OH-terminated α-cristobalite SiO2(101) with 4.9 single Si-OH groups per nm², band of the symmetric Si-C stretch of CH3 bonded to Si (mixed with the symmetric Si-O stretch of O bonded to two Si; one mode per cell) at the reacting site before the step O-SiMe3* + ZrCl4 → O-ZrCl3* + SiMe3Cl (earlier: SiMe3(NMe2) binds at O-H and loses NMe2 as HNMe2), 1.6 nm² cell | rev-vdW-DF2 | mean internuclear distance r of the bonds taking part in the stretch 1.871 angstrom
hydroxylated (0001) surface of α-Al2O3 at a bridging OH coverage of 15.3 nm⁻², band of the O-H stretch of hydrogen-bonded OH bonded to two Al (the lower in wavenumber of 2 such; one mode per cell) at the reacting site after the step O-H* + O-HfCl3* → (O)2HfCl2* + HCl (earlier: HfCl4 binds at O-H and loses Cl as HCl), 1.4 nm² cell | r2SCAN+rVV10 (remark: the product may have lower forms) | mean internuclear distance r of the bonds taking part in the stretch 0.969 angstrom | Cartesian force constant of the bonded pair projected onto the bond axis 44.9 eV/Å² | d(H···Cl) 2.29 angstrom
silicon (111) surface terminated with one OH group per outermost atom, band of the O-H stretch of OH bonded to Si (3 modes per cell) at the reacting site after the step O-H* + SiMe3(NMe2) → O-SiMe3* + HNMe2, 1.2 nm² cell | rev-vdW-DF2 (remark: an idealized termination; the product may have lower forms) | mean internuclear distance r of the bonds taking part in the stretch 0.976 angstrom
adsorbate-free Mo(110), band of the symmetric Mo-C stretch of C bonded to three Mo, O and Ru (mixed with the skeletal bend at C bonded to three Mo, O and Ru; symmetric Ru-C stretch of C bonded to three Mo, O and Ru; the higher in wavenumber of 2 such; one mode per cell) at the reacting site after the step Ru(dmbd)(CO)3 → Ru(dmbd)(CO)2* + CO* (dmbd = 2,3-dimethylbutadiene), 1.1 nm² cell | DFT-PBEsol (remark: the product may have lower forms) | mean internuclear distance r of the bonds taking part in the stretch 2.196 angstrom
β-Si3N4(0001) with 6.0 NH2/nm² and 6.0 NH/nm², band of the antisymmetric Si-N stretch of N bonded to Hf and two Si (one mode per cell) at the reacting site before the step N-HfCl(NH2)2* + NH3 → N-Hf(NH2)3* + HCl (earlier: HfCl4 binds at N-H and loses Cl as HCl, then NH3 replaces the grafted group's Cl with NH2, releasing HCl (twice)), 1.5 nm² cell | DFT-PBEsol | mean internuclear distance r of the bonds taking part in the stretch 1.693 angstrom
amorphous InGaZnO4 with 6.9 OH per nm², band of the antisymmetric Si-C stretch of CH3 bonded to Si (mixed with the rock of CH3 bonded to Si; 2 modes per cell) at the reacting site after the step O-H* + SiMe3(NMe2) → O-SiMe3* + HNMe2, 1.2 nm² cell | rev-vdW-DF2 (remark: one small patch, and a learned potential made the glass; the product may have lower forms) | mean internuclear distance r of the bonds taking part in the stretch 1.879 angstrom
aminated monoclinic-phase HfO2(001) surface with 3.8 nm⁻² bridging NH2 plus 3.8 nm⁻² bridging OH, band of the Mo-N stretch of NH bonded to two Hf and Mo (mixed with the skeletal bend at Hf bonded to N and five O; one mode per cell) at the reacting site after the step N-H* + MoO2Cl2 → N-MoO2Cl* + HCl, 1.1 nm² cell | rev-vdW-DF2 (remark: the product may have lower forms) | mean internuclear distance r of the bonds taking part in the stretch 2.069 angstrom
bare Ir(111), band of the antisymmetric N-C stretch of CH3 bonded to N (mixed with the rock of CH3 bonded to N; the higher in wavenumber of 2 such; 3 modes per cell) at the reacting site after the step Hf(NMe2)4 → Hf(NMe2)3* + NMe2*, 1.0 nm² cell | DFT-PBEsol (remark: the product may have lower forms) | mean internuclear distance r of the bonds taking part in the stretch 1.452 angstrom
adsorbate-free Al(111), band of the antisymmetric N-C stretch of CH3 bonded to N (mixed with the rock of CH3 bonded to N; the lower in wavenumber of 2 such; one mode per cell) at the reacting site after the step SiMe3* → SiMe2* + Me* (earlier: SiMe3(NMe2) dissociates at its bond to NMe2), 1.1 nm² cell | DFT-PBEsol (remark: the product may have lower forms) | mean internuclear distance r of the bonds taking part in the stretch 1.470 angstrom